Computed values

Calculations on the dissociation of adsorbed N2H4 into adsorbed NH2NH and H on PF3-precovered Ru(0001) (2.9 PF3 per nm²) (slab cell with a surface area of 1.02 nm²) with harmonic transition-state theory on RPBE//rev-vdW-DF2 (remark: any barrier to entering the layer is left out) yield a log10 of the reactive sticking probability at 300 °C, assuming no blocking by the layer of -3.5. With harmonic transition-state theory on r²SCAN+rVV10//rev-vdW-DF2, we obtain for the elementary step WOF4* → WF4* + O* on the Si termination of tetragonal WSi2(112) at 18.5 nm⁻² W precoverage (slab cell with a surface area of 1.24 nm²) (remark: the same calculation in rev-vdW-DF2 missed its lab check on clean surfaces' barriers; the barrier may be too high, as the path starts above the reactants' lowest state; the surface itself rearranges; the layer is metastable; may be too fast, as any rise to the separated fragments isn't counted; further bonds break past the saddle) a log₁₀ of the surface reaction probability per collision from the gas phase at 300 °C of 0.0.